Computed values

DFT-PBEsol gives rock-salt thorium mononitride a shear modulus of 91 GPa and a Young's modulus of 237 GPa.